Calculated properties

- GeLa2Rh3 (No. 194), Sb replacing Ge (SbGe), substituted fraction x = 1/6: DFT-PBEsol substitution energy E_sub 0.00 eV
- BiGaSb2Se6, Cd replacing Ga (CdGa) in a sheet, substituted fraction x = 1/4: DFT-PBEsol substitution energy E_sub 0.13 eV
- N2PSnTi4 (No. 187), Nb replacing Ti (NbTi) (site 2 of 2), substituted fraction x = 1/16: DFT (LDA) (remark: doubtful: it includes the strain energy of another functional's geometry) substitution energy E_sub 1.10 eV
- orthorhombic beryllium silicon nitride (No. 33), Pd replacing Be (PdBe), substituted fraction x = 1/8: DFT (r2SCAN) substitution energy E_sub 6.87 eV
- 2H-tantalum(IV) sulfide (No. 194), La replacing Ta (LaTa), substituted fraction x = 1/8: DFT (r2SCAN) (remark: doubtful: it includes the strain energy of another functional's geometry) substitution energy E_sub 0.83 eV
- La6P5S (No. 12), Y replacing La (YLa) (site 2 of 2), substituted fraction x = 1/18: hybrid DFT (HSE06) substitution energy E_sub 0.12 eV
- Mg2LaNbN4 (Pmn21), Ba substituting for La, 1 in 4: hybrid DFT (HSE06) substitution energy E_sub 3.69 eV
- AlO6Y3 (No. 36), Co replacing Al (CoAl), substituted fraction x = 1/4: r²SCAN+rVV10 (remark: doubtful: it includes the strain energy of another functional's geometry) substitution energy E_sub 5.46 eV
- Cu4Hf3Si2 (No. 189), Co replacing Cu (CoCu) (12-fold site), substituted fraction x = 1/12: vdW-DF2 (remark: doubtful: it includes the strain energy of another functional's geometry) substitution energy E_sub -0.33 eV
- AgCoNbRu (No. 47), Fe replacing Co (FeCo), substituted fraction x = 1/8: MACE-MPA-0 (machine-learned potential) (remark: doubtful: it relaxed to a cell whose proportions differ from the given one's by over 8%) substitution energy E_sub 0.15 eV
- glaserite-type K3Mo2NaO8 (No. 164), S replacing O (SO) (3-fold site), substituted fraction x = 1/24: DFT-PBEsol substitution energy E_sub 2.22 eV
- FeCo2Ga (Fm-3m), Na substituting for Fe, 1 in 8: DFT-PBEsol substitution energy E_sub 2.62 eV
- HfTi2N3 (P4/nmm), C substituting for N (next to 6 Ti), 1 in 24: DFT (r2SCAN) substitution energy E_sub 1.44 eV
- stannite Cu2SiTe4Zn (No. 121), Hg replacing Zn (HgZn), substituted fraction x = 1/4: PET-OMAD-S (machine-learned potential) substitution energy E_sub 0.51 eV
- Hf3S2Se6Ti (No. 156), Sb replacing Se (SbSe) (site 4 of 6), substituted fraction x = 1/18: r²SCAN+D3(BJ) substitution energy E_sub 2.91 eV
- GaIn9Mg2 (No. 123), Zn replacing Mg (ZnMg), substituted fraction x = 1/4: DFT (r2SCAN) substitution energy E_sub 0.66 eV
- PdTa (No. 129), Al replacing Pd (AlPd), substituted fraction x = 1/16: hybrid DFT (HSE06) (remark: doubtful: it includes the strain energy of another functional's geometry) substitution energy E_sub 0.63 eV
- Ge2Si7Sn7 (No. 3), Sb replacing Sn (SbSn) (site 4 of 5), substituted fraction x = 1/14: hybrid DFT (HSE06) substitution energy E_sub 0.75 eV
- chalcopyrite cadmium germanium arsenide, Bi replacing Ge (BiGe), substituted fraction x = 1/10: PET-OMat-S (machine-learned potential) substitution energy E_sub 0.96 eV
- TiAl3-type Pd3Ta, Re replacing Pd (RePd) (site 1 of 2), substituted fraction x = 1/27: DFT (r2SCAN) substitution energy E_sub 1.50 eV
- N3NbTa2 (No. 174), Mo replacing Nb (MoNb), substituted fraction x = 1/6: PET-OMat-S (machine-learned potential) substitution energy E_sub 1.75 eV
- Ga2IrLaPt (No. 67), Au replacing Pt (AuPt), substituted fraction x = 1/6: DFT (r2SCAN) substitution energy E_sub 0.93 eV
- Zr2V3Al (R-3m), Zn substituting for Al, 1 in 4: PET-MAD-S 1.6 (machine-learned potential) substitution energy E_sub 0.66 eV
- AuIn2 (Fm-3m), Bi substituting for In, 1 in 16: r²SCAN+rVV10 (remark: doubtful) substitution energy E_sub 0.70 eV